Calculated properties

Ga6S2SeTe3, V_S^{0} in a sheet, 36 atoms per supercell, pure elements as reference
functional: PW91
remark: doubtful: it includes the strain energy of another functional's geometry
E_f: 3.11 eV

SrCu2O3 (Pmmn), (100) surface, 5.9 Å film
functional: PBEsol
electronic density of states near the Fermi level (within about 0.2 eV): 0.636 states/eV per atom